Simulation summary

DFT-r2SCAN predicts that Be4BPS4 (R3m) has a heat of formation of -0.98 eV atom⁻¹.